Simulation summary

When perovskite-phase SrTiO₃ with Y occupying 2 of the Sr sites and Al occupying 2 of the Ti sites in 8 formula units (one quasirandom arrangement, vanishing stress tensor, sp. gr. P1) is calculated with r2SCAN+rVV10 (remark: not checked against measurements), the average length of the bonds to yttrium is 2.476 Å, the shortest Y bond length is 2.377 Å, the effective coordination number (ECoN) of Y is 8.6, the max. Y displacement from ideal site is 0.31 Å, the average length of the bonds to strontium is 2.666 Å and the shortest Sr bond length is 2.470 Å.